Computed values

With r²SCAN, we obtain for LiNi3H4 in Pm-3m a volume of 6.2 Å³/atom.
With PBE, we obtain for thallium tantalum selenide in #217 a volume of 32.8 Å³/atom.
Calculations on Cu3Rh4O8 in C2/m with r²SCAN yield a volume of 12.4 Å³/atom.
With r²SCAN, we obtain for BGaMo in #51 a volume of 12.9 Å³/atom.